Simulation summary

Crystal	Space group	Case	Method	Shortest B-Ta distance [Å]	Distance of B from the nearest ideal Ta site [Å]	Length of B's hop [Å]
Ta	P42/mnm	B migration by the interstitial mechanism, at the highest saddle for diffusion in three dimensions, B next to 5 Ta	DFT-r2SCAN	2.14	1.78	1.58